Computed values

Mg2Pd4BiSb (R-3m) by r²SCAN => quadrupole coupling size (Bi) 25.6 MHz, highest NQR line (Bi) 4.26 MHz, field gradient Vzz (Sb) -2.06 ×10²¹ V/m², field gradient's asymmetry (Sb) 0.00, quadrupole coupling size (Sb) 27.0 MHz, highest NQR line (Sb) 8.11 MHz
CuC₄NH₃I (P-1) by r2SCAN+rVV10 => quadrupole coupling size (N) 3.10 MHz, highest NQR line (N) 2.35 MHz, field gradient Vzz (I) 26.5 ×10²¹ V/m², field gradient's asymmetry (I) 0.63, quadrupole coupling size (I) 441 MHz, highest NQR line (I) 124 MHz
Au₃Ge₂Bi₂ (C2/m) by r2SCAN+rVV10 => quadrupole coupling size (Bi) 190 MHz, highest NQR line (Bi) 29.0 MHz
LiSr₂RuN₄ (P2₁/m) by r²SCAN => quadrupole coupling size (Ru) 80.7 MHz, highest NQR line (Ru) 24.2 MHz